First-principles data

* bare NiAl(110), N atom (bonded to 2 C and Ti, and to Al of the surface; one of 2 alike) of intact adsorbed Ti(NMe2)4, coverage 1.08 per nm²: r²SCAN on r²SCAN+rVV10 geometries ground-state partial charge on N from Bader analysis -1.44 e, Bader atomic charge q(N) in the core-hole final state, hole charge counted -1.30 e, Bader electrons gained by the adsorbate upon core-hole creation (overestimates the charge transfer) 0.54
* sinoite (Si2N2O), Al(Si)-V(N), in the q = 0 charge state: r2SCAN average partial charge from Bader analysis of 2 nitrogen atoms 3.7 Å away from the defect center -2.29 e
* amorphous SiO2 with 4.1 OH groups/nm², N atom (in C11H24N3Zr; bonded to H, 2 C and Zr; donating an H bond to O) of reacted ZrCp(NMe2)3 (turned into C11H24N3Zr (with H from the slab, on O)), adsorbed at a surface density of 0.69 × 10¹⁴ per cm²: r²SCAN on r²SCAN+rVV10 geometries (remark: one small patch, and a learned potential made the glass; the surface is metastable, as it has a lower form; other products may be lower) ground-state partial charge on N from Bader analysis -1.19 e, Bader atomic charge q(N) in the core-hole final state, hole charge counted -1.21 e, Bader electrons gained by the adsorbate upon core-hole creation (overestimates the charge transfer) 0.05
* α-GaN, Ga(N) defect, charge -2, atom: N with 4 Ga at 1.90 to 1.99 Å, 3.3 Å from the defect: r2SCAN ground-state q_Bader(N) -1.61 e, change in N Bader charge relative to the perfect crystal 0.00 e
* β-Si3N4, B(Si)-O(i), in the q = -1 charge state: r2SCAN Bader charge on a single N atom at 0.9 Å from the defect centre -1.47 e, Bader charge on a single N atom at 1.8 Å from the defect centre -2.25 e, Bader charge on a single Si atom at 2.2 Å from the defect centre 3.10 e, Bader charge on a single N atom at 2.2 Å from the defect centre -2.25 e, Bader charge on a single Si atom at 2.4 Å from the defect centre 3.08 e, Bader charge on a single Si atom at 2.6 Å from the defect centre 3.08 e
* adsorbate-free Si(100) with buckled Si-Si dimers in a p(2×2) arrangement, N atom (in C2H6N; bonded to 2 C, and to Si of the surface) of reacted SiH3(NMe2) (split into SiH3 (on Si) and C2H6N (on Si)), adsorbed at a surface density of 0.85 × 10¹⁴ per cm²: r²SCAN on r²SCAN+rVV10 geometries (remark: other products may be lower) ground-state partial charge on N from Bader analysis -1.53 e, Bader atomic charge q(N) in the core-hole final state, hole charge counted -1.34 e, Bader electrons gained by the adsorbate upon core-hole creation (overestimates the charge transfer) 0.18
* Ru(0001) surface with a monolayer of hydrogen adsorbed at fcc hollow sites, N atom (in C2H7N, which has no bond to the surface; bonded to H and 2 C) of reacted Sn(NMe2)4 (split into C6H18N3Sn (on Ru) and C2H7N (with H from the slab, with no bond to the surface)), adsorbed at a surface density of 0.99 × 10¹⁴ per cm²: r²SCAN on r²SCAN+rVV10 geometries (remark: other products may be lower) ground-state partial charge on N from Bader analysis -1.18 e
* bare Ge(100), with buckled dimers (p(2×2)), N atom (in C2H6N; bonded to 2 C, and to Ge of the surface) of the adsorbed product of the step Hf(NMe2)4 → Hf(NMe2)3* + NMe2*, coverage 0.78 per nm²: r²SCAN on r²SCAN+rVV10 geometries (remark: the product may have lower forms) ground-state partial charge on N from Bader analysis -1.28 e, Bader atomic charge q(N) in the core-hole final state, hole charge counted -1.20 e, Bader electrons gained by the adsorbate upon core-hole creation (overestimates the charge transfer) 0.32
* AlN (10-10) face with all top aluminum sites singly occupied by NH2 and all top nitrogen sites singly occupied by hydrogen, surface N atom (bonded to 2 H and Al, and to Hf of the adsorbate; 0.1 Å above the adsorbate-free surface's top heavy atom) beside the adsorbed product of the step N-H* + HfCl4 → N-HfCl3* + HCl, adsorbed at a surface density of 1.08 × 10¹⁴ per cm²: r²SCAN on r²SCAN+rVV10 geometries (remark: the product may have lower forms) ground-state partial charge on N from Bader analysis -1.59 e, Bader atomic charge q(N) in the core-hole final state, hole charge counted -1.41 e
* orthorhombic Hf0.5Zr0.5O2 capacitor with TiN(111) electrodes, added N atom (bonded to 3 Ti at 2.08 to 2.27 Å and 2 Hf at 2.14 to 2.30 Å; 1.4 Å outside the electrode's outer plane that the polarization points away from) at N on O's site (1.4 Å outside the electrode's outer plane that the polarization points away from) in a stack: r2SCAN (remark: one small model of the interface; the stack's own moments are left out) Bader partial charge q of nitrogen (ground state) -1.84 e
* amorphous HfO2 between TiN(001) electrodes with 5.2 more O per nm², N atom (bonded to 5 Ti at 2.05 to 2.18 Å; 3.4 Å from the defect's centre; in the electrode's outer plane) at Mg on Hf's site (3.1 Å into the amorphous HfO2 from the electrode's outer plane) in a stack: r2SCAN (remark: one small model of the interface; the stack has a lower, rebuilt form) Bader partial charge q of nitrogen (ground state) -1.68 e
* clean W(110), N atom (in C8H22MoN4; bonded to 2 C and Mo, and to W of the surface; N-C 1.44 to 1.46 Å, N-Mo 2.29 Å, N-surface W 2.14 Å; one of 2 alike) of reacted Mo(NMe2)4 (split into C8H22MoN4 (on W) and 2 × H (on W)), adsorbed at a surface density of 0.88 × 10¹⁴ per cm²: r²SCAN on r²SCAN+rVV10 geometries (remark: other products may be lower) ground-state partial charge on N from Bader analysis -1.21 e, Bader atomic charge q(N) in the core-hole final state, hole charge counted -1.21 e, Bader electrons gained by the adsorbate upon core-hole creation (overestimates the charge transfer) 0.88
* ZrO2(-111) (monoclinic, clean surface), N atom (in C3H8N; bonded to 2 C, and to Zr of the surface) of the adsorbed product of the step Hf(NEtMe)4 → Hf(NEtMe)3* + NEtMe*, adsorbed at a surface density of 0.75 × 10¹⁴ per cm²: r²SCAN on r²SCAN+rVV10 geometries (remark: the product may have lower forms) ground-state partial charge on N from Bader analysis -1.27 e, Bader atomic charge q(N) in the core-hole final state, hole charge counted -1.21 e, Bader electrons gained by the adsorbate upon core-hole creation (overestimates the charge transfer) 0.32
* HfO2(-111) (monoclinic, clean surface), N atom (in C9H24HfN3; bonded to 2 C and Hf, and to Hf of the surface; one of 2 alike) of the adsorbed product of the step Hf(NEtMe)4 → Hf(NEtMe)3* + NEtMe*, adsorbed at a surface density of 0.76 × 10¹⁴ per cm²: r²SCAN on r²SCAN+rVV10 geometries (remark: the product may have lower forms) ground-state partial charge on N from Bader analysis -1.32 e, Bader atomic charge q(N) in the core-hole final state, hole charge counted -1.22 e, Bader electrons gained by the adsorbate upon core-hole creation (overestimates the charge transfer) 0.23, max–min spread in initial-state N 1s chemical shifts among like atoms 0.27 eV
* (111) face of TiN with a full O adlayer, one-third H-capped, occupying the positions of the missing next N layer, N atom (in C5H9N2, which has no bond to the surface; bonded to 3 C; one of 2 alike) of reacted 1,3-dimethylimidazol-2-ylidene (turned into C5H9N2 (with H from the slab, with no bond to the surface)), adsorbed at a surface density of 1.08 × 10¹⁴ per cm²: r²SCAN on r²SCAN+rVV10 geometries (remark: an idealized termination; other products may be lower; the hole is probably overscreened in this small cell; a charge-transfer final state, so the main line may lie higher) Bader atomic charge q(N) in the core-hole final state, hole charge counted -1.22 e, Bader electrons gained by the adsorbate upon core-hole creation (overestimates the charge transfer) 0.97
* bare (110) face of RuAl, N atom (bonded to H and 2 C, and to Al of the surface) of intact adsorbed pyrrole, adsorbed at a surface density of 1.00 × 10¹⁴ per cm²: r²SCAN on r²SCAN+rVV10 geometries ground-state partial charge on N from Bader analysis -1.32 e, Bader atomic charge q(N) in the core-hole final state, hole charge counted -1.26 e, Bader electrons gained by the adsorbate upon core-hole creation (overestimates the charge transfer) 0.66
* metal-insulator-metal stack (amorphous HfO2, TaN(001) electrodes, O excess of 4.8 atoms/nm²), N atom (bonded to 5 Ta at 2.18 to 2.25 Å and 1 Hf at 2.49 Å; in the electrode's outer plane) in a stack: r2SCAN (remark: one small model of the interface; the stack has a lower, rebuilt form) Bader partial charge q of nitrogen (ground state) -1.82 e
* clean Rh(111), N atom (bonded to N, and to 2 Rh of the surface) of intact adsorbed N2O, adsorbed at a surface density of 1.01 × 10¹⁴ per cm²: r²SCAN on r²SCAN+rVV10 geometries (remark: at best metastable, as a reacted form is lower) ground-state partial charge on N from Bader analysis -0.42 e, Bader atomic charge q(N) in the core-hole final state, hole charge counted -0.63 e, Bader electrons gained by the adsorbate upon core-hole creation (overestimates the charge transfer) 0.98
* 0.25 ML O(fcc)/Ir(111)-(2×2), N atom (bonded to 2 C, and to Ir of the surface) of intact adsorbed pyridine, adsorbed at a surface density of 0.98 × 10¹⁴ per cm²: r²SCAN on r²SCAN+rVV10 geometries (remark: at best metastable, as a reacted form is lower) ground-state partial charge on N from Bader analysis -1.24 e, Bader atomic charge q(N) in the core-hole final state, hole charge counted -1.19 e, Bader electrons gained by the adsorbate upon core-hole creation (overestimates the charge transfer) 0.77
* amorphous HfO2/amorphous SiO2 stack sandwiched between TiN(001) electrodes with 1.7 additional oxygen atoms/nm², N atom (bonded to 1 Al at 2.02 Å, 4 Ti at 2.14 to 2.23 Å and 1 Hf at 2.33 Å; bonded to the added Al; in the electrode's outer plane against the amorphous HfO2) at Al on Ti's site (in the electrode's outer plane against the amorphous HfO2) in a stack: r2SCAN (remark: one small model of the interface) Bader partial charge q of nitrogen (ground state) -1.95 e
* clean Co(0001), N atom (in C6H6N; bonded to H and C, and to 2 Co of the surface) of the adsorbed product of the step aniline → NHPh* + H* (aniline dissociates at a bond to H), adsorbed at a surface density of 1.19 × 10¹⁴ per cm²: r²SCAN on r²SCAN+rVV10 geometries (remark: the product may have lower forms) ground-state partial charge on N from Bader analysis -1.24 e, Bader atomic charge q(N) in the core-hole final state, hole charge counted -1.23 e, Bader electrons gained by the adsorbate upon core-hole creation (overestimates the charge transfer) 0.71